1. InGaZnO4 (P2/m), Hf on In's site next to a vacancy of In, Ga and Zn ordered in rows, charge -1, spin 1/2, on the In site with 6 O at a mean 2.19 Å and the In site with 6 O at a mean 2.19 Å, about C1 symmetry, nucleus: Ga with 5 O at 1.87 to 2.17 Å, 4.8 Å from the atom with the most spin: HSE06 hybrid DFT (remark: the isotropic part lacks core polarization) principal ⁶⁹Ga hyperfine value (smallest in size) -2.71 MHz, principal ⁶⁹Ga hyperfine value (middle in size) -3.31 MHz, principal ⁶⁹Ga hyperfine value (largest in size) -3.37 MHz
2. non-crystalline In–Ga–Zn oxide with [In]:[Ga]:[Zn] = 1:1:2, Ga atom (bonded to 4 O and 1 H; to 4 O without the defect; 1.78 Å from the defect) at an O vacancy holding one H (charge -1; as H on metal; the missing O was bonded to 2 Ga and 1 Zn; nearest metals In at 1.8 Å, Zn at 2.1 Å, Ga at 2.7 Å, In at 3.0 Å and Ga at 3.1 Å): HSE06 on r2SCAN geometries (remark: such values missed their lab check; a learned potential made the glass; it may ionize in a larger cell; metals trap two of the electrons, and in HSE06 such forms are almost never as stable as charge +1) quadrupole coupling C_Q of ⁷¹Ga 23.1 MHz
3. non-crystalline In–Ga–Zn oxide with [In]:[Ga]:[Zn] = 3:2:1, O atom (bonded to 3 In; 2.91 Å from the defect) at an O vacancy (charge +2; the missing O was bonded to 2 In and 1 Ga; nearest metals In at 2.2 Å, Ga at 2.3 Å, In at 2.6 Å, In at 3.0 Å and Ga at 3.4 Å): HSE06 on r2SCAN geometries (remark: such values missed their lab check; a learned potential made the glass) quadrupole coupling C_Q of ¹⁷O 4.72 MHz
4. monoclinic (P21/c) ZrO2 with Sc on 6.25% of the cation sites, compensating vacancies on 1.56% of the O sites and uncompensated vacancies on 3.12% of the O sites, stress-free, one quasi-random Zr30Sc2O61 cell: r2SCAN+rVV10 effective coordination number of Sc 6.3, mean bond length of Sc 2.128 Å, effective coordination number of Zr 6.4, mean bond length of Zr 2.137 Å, effective coordination number of O 3.4, mean bond length of O 2.137 Å
5. SiCl$_2$ adsorbed on Ru(0001) with an Si precoverage of 15.7 nm⁻², 1.02 nm² cell: rev-vdW-DF2 (remark: the layer is metastable) shortest bond from adsorbate Si to surface Si 2.40 Å, longest Cl-Si bond length within the adsorbate 2.09 Å
6. amorphous SiO2 with 4.1 OH per nm², reaction O-H* + HfCp(NMe2)3 → O-Hf(C5H5)(NMe2)2* + HNMe2 (HfCp(NMe2)3 = (cyclopentadienyl)tris(dimethylamido)hafnium), 1.45 nm² cell, gas at 10 Pa: transition-state theory on optB88-vdW//r2SCAN+rVV10 (remark: r2SCAN+rVV10 missed its lab check on sticking probabilities; one patch of a glass that a learned potential made; the slab has a lower form) log10 of the reverse rate constant in s⁻¹ (250 °C) 9.4, log10 of the reaction probability per collision (250 °C) 0.0
7. single magnesium solute atom on a substitutional site 4.0 Å below the (110) surface of rhodium: rev-vdW-DF2 height of Mg above the clean surface's top atoms -3.88 Å, displacement of Mg from the lattice site 0.07 Å, distance from Mg to the nearest Rh 2.69 Å, Bader charge of Mg 1.52 e, largest displacement of a host atom 0.04 Å
8. amorphous Al$_2$O$_3$ with 7.2 OH/nm², reaction O-H* + SiMe3Cl → O-SiMe3* + HCl (SiMe3Cl = chlorotrimethylsilane), 1.11 nm² cell, gas at 10 Pa: transition-state theory on ωB97M-V//r2SCAN+rVV10 (remark: r2SCAN+rVV10 missed its lab check on sticking probabilities; a lower path may exist; one patch of a glass that a learned potential made; other bonds change too; the slab has a lower form) Arrhenius activation energy of the reaction from the adsorbed state (250 °C) 0.54 eV, log10 of the rate constant of the reaction from the adsorbed state in s⁻¹ (250 °C) 5.7, log10 of the reverse rate constant in s⁻¹ (250 °C) 5.8, log10 of the reaction probability per collision (250 °C) -4.6
9. HfO$_2$, primary knock-on hafnium atom, monoclinic baddeleyite structure, axes a < b < c, β = 99°, bonded to 7 O, 192-atom cell at 0 K, kicked about 3° off [100], 33° from pointing at a bonded neighbour, on a line that passes 1.1 Å from the O atom 1.7 Å ahead: r2SCAN molecular dynamics greatest kinetic energy of any other atom (after a recoil of 11.9 eV) 1.0 eV, greatest kinetic energy of any other atom (after a recoil of 17.2 eV) 1.3 eV, greatest kinetic energy of any other atom (after a recoil of 20.6 eV) 1.5 eV, greatest kinetic energy of any other atom (after a recoil of 24.8 eV) 1.6 eV, greatest kinetic energy of any other atom (after a recoil of 29.7 eV) 1.9 eV, greatest kinetic energy of any other atom (after a recoil of 35.7 eV) 2.4 eV
10. individual Co atom on the (100) surface of Mo: transition-state theory on PBEsol (remark: the same calculation in r2SCAN+rVV10 missed its lab check on barriers; functionals disagree on its spin) rate per path of hopping in the easiest direction (25 °C) 5e-06 s⁻¹, rate per path of hopping in the easiest direction (100 °C) 0.019 s⁻¹, rate per path of hopping in the easiest direction (250 °C) 240 s⁻¹, rate per path of hopping in the easiest direction (400 °C) 43000 s⁻¹
11. reaction in water of the OH⁻ anion with the silicon nitride model compound Si(NH$_2$)$_3$-N(SiH$_3$)$_2$ to break the Si–N bond, 3 further explicit waters, etchant at 1 mol/L, associative path: ωB97M-V/SMD//B3LYP-D4 (remark: this method missed its lab check; ωB97M-V's Si-N barriers are far below those from measured etch rates) Gibbs energy barrier at 25 °C (largest rise from the reactants or any minimum reached first) 60.8 kJ/mol, log10 of the Eyring rate per bond in s⁻¹ (25 °C, 1 mol/L of etchant) 2.1, log10 of the second-order Eyring rate constant per bond in L mol⁻¹ s⁻¹ (25 °C, dilute limit) 2.1
12. the gas-phase reaction Mo(OMe)5 → Mo(OMe)4 + OMe: r2SCAN-D4//PBE0-D3(BJ) (remark: not checked against measurements; a ground state's spin is unsure) bond dissociation enthalpy at 298 K 314.4 kJ/mol
13. non-polar orthorhombic (Pbcn) HfO2 with Te on 12.5% of the cation sites, stress-free, one quasi-random Hf28Te4O64 cell: r2SCAN+rVV10 volume per cation site 36.55 Å³
14. fluorinated monoclinic ZrO2(-111), with 18.0 F per nm², ligand transfer F* + HCl → Cl* + HF, which hands Cl to a top Zr atom (originally bonded to 5 F and 3 O), 1.33 nm² cell: r2SCAN+rVV10 (remark: not checked against measurements; the starting site has a lower form; the surface is metastable, as it has a lower form) adsorption energy before reaction (negative if bound) -0.38 eV
15. polar Pca2₁ phase of HfO$_2$ with 3.12 cat.% Gd and 3.12 cat.% Nb, stress-free, one quasi-random Hf30GdNbO64 cell, uniform polarization reversal through the tetragonal structure: r2SCAN+rVV10 (remark: not checked against measurements) switching barrier 74.2 meV per formula unit, energy of the reversed state relative to the start, with the dopants left in place -2.1 meV per formula unit, spontaneous polarization (half the charge switched along c) 53.9 μC/cm²
16. SiF$_4$ on p(2×1)-O/W(110), 0.5 ML O in threefold hollows, coverage 0.88 per nm², intact: r2SCAN+rVV10 (remark: not checked against measurements) adsorption energy (negative if bound) -0.38 eV